Computed values

Within ωB97M-V//ωB97X-D3(BJ), the gas-phase ligand exchange MoO2F2 + BH3 → MoH(O)2F + BH2F (remark: not checked against measurements) is found to have a ΔH of reaction at 298 K of -28.3 kJ/mol, a Gibbs free energy of reaction at 100 °C and 1 bar of -36.2 kJ/mol, a Gibbs free energy of reaction at 200 °C and 1 bar of -38.2 kJ/mol, a Gibbs free energy of reaction at 300 °C and 1 bar of -40.0 kJ/mol and a Gibbs free energy of reaction at 400 °C and 1 bar of -41.8 kJ/mol.
The band of the symmetric C-H stretch of CH3 bonded to N (2 modes per cell) at the reacting site after the step O-H* + O-Hf(NEtMe)3* → (O)2Hf(NEtMe)2* + HNEtMe (earlier: Hf(NEtMe)4 binds at O-H and loses NEtMe as HNEtMe) on a-SiO₂ (4.1 OH/nm²) (1.5 nm² cell) was studied in rev-vdW-DF2 (remark: such values missed their lab check in r2SCAN+rVV10; one small patch, and a learned potential made the glass; the product may have lower forms), where its intensity-weighted average harmonic wavenumber equals 2884 cm^-1.
Within r2SCAN, Ta (elemental tantalum) (Im3̄m, #229) (in shear on (112) along [-1-11], other stresses relaxed) is found to have a τ_true(γ = 1.4%) of 0.77 GPa, a τ_true(γ = 3.5%) of 1.98 GPa, a τ_true(γ = 7%) of 3.88 GPa, a τ_true(γ = 10.5%) of 5.27 GPa and a τ_true(γ = 14%) of 5.79 GPa.
Co(tmeda)Cl2 adsorbed on Co(0001) (tmeda: tetramethylethylenediamine) was studied in detailed balance with unit sticking on rev-vdW-DF2 (remark: this method missed its lab check on binding energies; a bond is so stretched that an adsorbate may be little more than its pieces; some starts fell apart, so it may be short-lived), where its log10 of the rate constant for desorption in s⁻¹ at 200 °C equals -13.2, its log10 of the rate constant for desorption in s⁻¹ at 300 °C equals -7.6 and its log10 of the rate constant for desorption in s⁻¹ at 400 °C equals -3.7.
Within r2SCAN, an O atom (bonded to 2 Ga and 1 Zn; 2.91 Å from the defect) at an O vacancy holding one H (charge -1; as H on metal; the missing O was bonded to 2 Ga and 2 Zn; nearest metals Ga at 1.8 Å, Zn at 2.6 Å, Zn at 2.8 Å, Zn at 3.3 Å and Zn at 3.4 Å) in non-crystalline Ga-Zn oxide of metal composition Ga:Zn = 1:2 (remark: not checked against measurements; a learned potential made the glass; metals trap two of the electrons, and in HSE06 such forms are almost never as stable as charge +1; includes a lasting rearrangement of the glass; without the cell's charged background, about 0.2 eV higher per unit of positive charge; with the core hole its sign may differ) is found to have an O 1s binding energy shift in the initial-state approximation, relative to the O mean in the pristine film of -0.20 eV and an initial-state oxygen 1s core-electron binding energy minus that of the same atom without the defect of -0.66 eV.
the gas-phase ion-pair formation e⁻ + Al(allyl) → Al⁺ + allyl⁻ + e⁻ was studied in B2GP-PLYP-D3(BJ)//ωB97X-D3(BJ) (remark: not checked against measurements), where its thermodynamic threshold energy at 0 K equals 8.04 eV.
Within HSE06 (relaxed in HSE06), a substitutional nitrogen impurity (N_O) in amorphous In-Ga-Zn-O of composition In:Ga:Zn = 1:2:1 (at an O site originally bonded to Ga at 1.85 Å, Zn at 1.94 Å, In at 2.27 Å) (remark: a learned potential made the glass; not checked against measurements, and a related check on crystals missed; one site in one model) is found to have a donor ionization energy (+/0) of 1.58 eV, a (0/−) CTL below the CBM of 0.64 eV, a (+/−) CTL above the VBM of 1.71 eV, a (+/0) CTL above the VBM of 1.24 eV and an acceptor ionization energy (0/−) of 2.18 eV.
Within LDA, wz-GaN:Ca,Zr with 8.33% Ca and 8.33% Zr as percentages of all cation sites (stress-free, one quasi-random Ga40Ca4Zr4N48 cell, lowest unconstrained path found for polarization reversal in 48 formula units) (remark: not checked against measurements) is found to have a polarization switching barrier of 91.3 meV per formula unit.
An O atom (bonded to 3 Hf at 1.99 to 2.23 Å; 2.2 Å from the defect's centre; 3.8 Å into the monoclinic HfO2(010) from the electrode's outer plane) at an O vacancy (1.6 Å into the monoclinic HfO2(010) from the electrode's outer plane) in a stack of TiN(001)/m-HfO₂(010)/TiN(001) stack with 7.5 extra O atoms per nm² was studied in r2SCAN ΔSCF (remark: atoms' shifts narrowly missed their lab check; one small model of the interface; a lower structure may be missing; the oxide's binding energies are probably too high), where its BE(O 1s) from the Fermi level after calibration against a single measured line equals 530.98 eV.
An O atom (bonded to 3 In and 1 Ga; 2.74 Å from the defect) at an O vacancy holding two H (charge 0; as two H on metals; the missing O was bonded to 3 In and 1 Zn; nearest metals In at 2.1 Å, Zn at 2.3 Å, In at 2.5 Å, In at 2.6 Å and Zn at 3.4 Å) in amorphous multicomponent oxide with In, Ga and Zn cations in a mole ratio of 1:1:2 was studied in LAK on r2SCAN geometries (remark: such values missed their lab check; a learned potential made the glass; includes a lasting rearrangement of the glass), where its ¹⁷O quadrupole coupling constant (C_Q) equals 2.28 MHz.
The reaction Hf(NMe2)4 → C8H23HfN4* + H* (by C-H scission, on the surface's metal atoms; Hf(NMe2)4 = tetrakis(dimethylamido)hafnium) on bare TiN(100) (1.16 nm² cell) was studied in optB88-vdW//r2SCAN+rVV10 (remark: not checked against measurements), where its final-state energy with products adsorbed, relative to reactants at infinite separation equals -2.57 eV.
Within r2SCAN+rVV10, a free-standing ZrO₂ slab (parent phase: antipolar orthorhombic Pbca, orientation: (010), cation layers: 6) (indexed on a 10.1 × 5.3 × 5.1 Å cell, at -3% biaxial strain, bare) (remark: not checked against measurements) is found to have a bulk in-plane stress parallel to the 4.93 Å cell axis at the film's strain (negative if compressive) of -11.51 GPa, an in-plane stress perpendicular to the 4.93 Å cell edge in the bulk crystal at the same strain (tensile positive) of -10.67 GPa, an abs(σxy) of the bulk at equal strain (x ∥ 4.93 Å cell edge, xy = film plane) of 0.01 GPa, a surface stress along the 4.93 Å cell edge (tensile positive) of 1.13 N/m, a tension-positive surface stress at right angles to the cell's 4.93 Å side of 0.63 N/m and a shear surface stress abs(f12) (axis 1 along the 4.93 Å lattice vector) of 0.04 N/m.
Within r2SCAN+rVV10, polar orthorhombic (Pca21) ZrO2 with Be on 3.12% of the cation sites and compensating vacancies on 1.56% of the O sites (stress-free, one quasi-random Zr31BeO63 cell, uniform polarization reversal with oxygen crossing the cation planes, through Pbcm) is found to have a volume per cation site at the transition state of 32.91 Å³ and a calculated Eg (at the transition state) of 3.48 eV.
Within HSE06, a N-on-O substitution in InGaZnO₄ (indium gallium zinc oxide) (P2/m, #10) (with its cations ordered, on the O site with 3 In + 1 Zn neighbours at a mean 2.12 Å, net spin 0 μB at charge +5 and 1 μB at charge +4) (remark: it has rearranged away from the named sites; an unsure charge correction; from an extrapolated curve; such barriers missed their lab check, and real ones can be far lower) is found to have a classical barrier for electron capture at charge state +5 (configuration-coordinate diagram) of 0.23 eV.
An O atom (neighbours Zn at 1.93 Å (which has 4 O), Zn at 2.00 Å (4 O), Zn at 2.07 Å (3 O), In at 2.10 Å (5 O); 2.45 Å from the defect) at an O vacancy holding one H (charge +1; as H on metal; the missing O was bonded to 3 In and 1 Zn; nearest metals Zn at 2.0 Å, In at 2.1 Å, In at 2.2 Å, In at 2.7 Å and Zn at 2.8 Å) in amorphous In-Zn oxide (In:Zn = 1:3) was studied in r2SCAN (remark: such values missed their lab check; a learned potential made the glass), where its ¹⁷O quadrupole coupling constant (C_Q) equals 1.61 MHz and its η (EFG) equals 0.57.
Within transition-state theory on ωB97M-V//r2SCAN+rVV10, HfI4 adsorbed on a full inhibitor layer of bis(dimethylamino)dimethylsilane (bound by SiMe2(NMe2)2 + H* → SiC4H12N* + C2H7N; 1.7 per nm²), less one molecule per cell, on amorphous HfO2 with 6.7 OH per nm² (1.19 nm² cell, gas at 10 Pa) (remark: not checked against measurements; one patch of a glass that a learned potential made; with estimated vibrations) is found to have a log10 of the equilibrium site occupancy (fraction of sites) by the intact molecule at 250 °C, neglecting reactions of -0.8.
Off-center N on the Si site in PtSi (platinum monosilicide) (Pnma, #62) was studied in PBEsol + defect scattering theory (remark: not checked against measurements; the crystal distorts easily, so it may depend on the cell; a host atom left its site as it relaxed; may depend on the cell's size), where its average residual resistivity per at.% over crystal directions, dilute limit equals 53.7 μΩ cm per at.%, its residual resistivity increase per at.% of defects along [100], dilute limit equals 40.8 μΩ cm per at.%, its specific residual resistivity along the b axis (dilute limit) equals 48.4 μΩ cm per at.% and its specific residual resistivity along the c axis (dilute limit) equals 71.8 μΩ cm per at.%.
Within scalar-relativistic MP2, a pair of neutral He and Hf atoms in vacuum (lowest electronic state found, relative to the separate atoms) (remark: not checked against measurements) is found to have an E_int at R = 0.1 Å of 8956.8 eV, an E_int at R = 0.125 Å of 6135.0 eV, an E_int at R = 0.15 Å of 4399.5 eV, an E_int at R = 0.2 Å of 2446.1 eV, an E_int at R = 0.25 Å of 1477.3 eV and an E_int at R = 0.3 Å of 958.0 eV.
Ir replacing Ru at the peak of the γ-surface path for a 1/3[11̄00] displacement on (0001) in Ru (elemental ruthenium) (P6₃/mmc, #194) was studied in PBEsol on r2SCAN geometries (remark: not checked against measurements; the reference site may not be converged), where its segregation energy at the site closest to the fault plane (negative = bound) equals -0.069 eV.
Within harmonic transition-state theory on optB88-vdW//rev-vdW-DF2, SiH₃OCH(CH₂N(CH₃)₂)(CH₃)* → SiH₂OCH(CH₂N(CH₃)₂)(CH₃)* + H* on the Ni-terminated δ-Ni₂Si(100) surface (b < a < c) (remark: the same calculation in rev-vdW-DF2 missed its lab check on barriers; it probably has a faster way to split) is found to have a log₁₀ of the forward rate constant kf (s⁻¹) at 200 °C of 13.0, a log₁₀ of the forward rate constant kf (s⁻¹) at 300 °C of 13.0, a log₁₀ of the forward rate constant kf (s⁻¹) at 400 °C of 13.1, a log10 of the backward rate constant in site⁻¹ s⁻¹ at 300 °C and unit coverages of 12.6 and a log₁₀ of the surface reaction probability per collision from the gas phase at 300 °C of 0.0.
Within RPBE//rev-vdW-DF2, C* on Rh(111) with 6.0 pre-adsorbed O* per nm² (1.01 nm² cell) (remark: the same calculation in rev-vdW-DF2 missed its lab check on clean surfaces) is found to have a formation energy w.r.t. CH₄(g) + H₂(g) of 2.22 eV and an adsorption energy difference from the bare surface (positive if weaker) of 0.46 eV.
Within ωB97M-V//PBE0-D3(BJ), the gas-phase reaction WOCl4 + HF → WOFCl3 + HCl is found to have an enthalpy change of the reaction at 298 K of -25.2 kJ/mol, a ΔG (298 K, 1 bar) of -29 kJ/mol, a ΔG (500 K, 1 bar) of -32 kJ/mol and a ΔG (700 K, 1 bar) of -35 kJ/mol.
Within HSE06 (partly with r2SCAN force constants) + T-matrix and Boltzmann transport, a Cl-on-O substitution in wurtzite beryllium monoxide (P6₃mc, #186) (charge +1, no free-carrier scattering, averaged over directions) (remark: the same calculation in r2SCAN missed its lab check on dopants that give free carriers; the defect's scattering is probably a little low) is found to have a defect density required to reduce the lattice thermal conductivity by 10% at 300 K of 9.7e+18 cm⁻³ and a defect density required to reduce the lattice thermal conductivity by 50% at 300 K of 1.2e+20 cm⁻³.
Within r2SCAN+rVV10 on rescaled r2SCAN geometries, C bound to the Si vacancy in TiSi₂ (titanium disilicide) (Fddd, #70) (remark: not checked against measurements) is found to have a log₁₀ cv for 50% C trapping at 100 °C (cv in vacancies per host atom) of -21.0, a log₁₀ cv for 50% C trapping at 400 °C (cv in vacancies per host atom) of -11.9 and a log₁₀ cv for 50% C trapping at 800 °C (cv in vacancies per host atom) of -7.7.
An In atom (bonded to 6 O; 2.67 Å from the defect) at interstitial H (charge -1; as a hydroxyl; nearest metals In at 2.7 Å, In at 2.7 Å, In at 2.9 Å, In at 3.0 Å and Ga at 3.0 Å) in amorphous multicomponent oxide with In, Ga and Zn cations in a mole ratio of 3:1:1 was studied in r2SCAN (remark: not checked against measurements; a learned potential made the glass; metals trap two of the electrons, and in HSE06 such forms are almost never as stable as charge +1; without the cell's charged background, about 0.2 eV higher per unit of positive charge; with the core hole its sign may differ), where its In 1s binding energy shift in the initial-state approximation, relative to the In mean in the pristine film equals 0.06 eV and its initial-state indium 1s core-electron binding energy minus that of the same atom without the defect equals 0.02 eV.
gaseous Ru(CO)3⁻ (doublet, anion of: tricarbonylruthenium) was studied in ωB97X-D3(BJ), where its zero-point energy EZP equals 0.633 eV, its lowest vibrational frequency in the harmonic approximation equals 54 cm^-1 and its highest ν_harm equals 2015 cm^-1.
the second transition state in the aqueous cleavage of the Ge-O bond of Ge(OH)2F-OSiH3 (a cluster model of SiGe's oxide) by HF with H3O⁺ (3 further explicit waters, etchant at 1 mol/L, its parts already together, associative path; at this point: H transfer) was studied in B3LYP-D4/C-PCM, where its germanium–oxygen separation along the bond to the leaving group equals 1.793 Å and its abs(ν_imag) equals 441 cm^-1.
The (213) surface plane of Al₃Ti (titanium trialuminide) (I4/mmm, #139) (outer planes as cut: Al/Al/Al/Ti at depths of 0.0/0.4/0.7/1.1 Å, axes: 3.8 × 3.8 × 8.6 Å) was studied in rev-vdW-DF2 (remark: not checked against measurements), where its γ_surf (at mid-range chemical potentials) equals 1.76 J/m^2, its γ_surf (Al-poor limit) equals 1.85 J/m^2 and its γ_surf (Al-rich limit) equals 1.68 J/m^2.
Within rev-vdW-DF2//r2SCAN+rVV10, the removal of one surface atom as SiF(g) on Si(111):H with one H on every top-layer Si atom, after uptake of 0.9 HF per nm² (1.15 nm² cell) (remark: not checked against measurements; a rebuilt layer, which a real surface needn't reach; an upper bound) is found to have a ΔE_removal at the most favorable site found, with any ligands drawn from the surface of 5.85 eV.
Within PBE0-D3(BJ)//ωB97X-D3(BJ), gaseous Mo(CO)(N2)⁻ (quartet, anion of: carbonyl(dinitrogen)molybdenum) (remark: the doublet is spin-contaminated, so the true gap may differ much; a ground state's spin is unsure) is found to have an electronic energy of the doublet relative to the quartet of 0.43 eV.
(N, F) co-doped rutile TiO₂ with 1 N and 1 F on O sites in 8 formula units (lowest arrangement found, stress-free, space group Cm, the ideal rutile cell's axes a ≤ b) was studied in r2SCAN+rVV10 (remark: not checked against measurements), where its cell parameter a equals 4.600 Å, its unit-cell dimension b equals 4.600 Å, its c-axis length equals 2.971 Å, its volume per formula unit equals 31.43 Å³ and its largest departure of a unit-cell angle from 90° equals 0.8 °.
The reaction Si-O + HF → Si-F + H-O of one molecule with one Si-O bond in Si₄O₅N₂ in the amorphous state (at one 1.64 Å bond picked for a low transition state, with the attacked Si bonded to 3 O and 1 N, and the leaving O to 2 Si at an angle of 125° to the bond, in the product) was studied in r2SCAN+rVV10 (remark: a learned potential made the glass; the attacked bond doesn't fully break), where its internuclear distance r between the attacked silicon and the leaving oxygen equals 2.01 Å, its r(Si_attacked–F_molecule) equals 1.65 Å, its F(molecule)–H(transferred) distance equals 1.90 Å and its separation between the departing oxygen and the hydrogen being transferred equals 0.99 Å.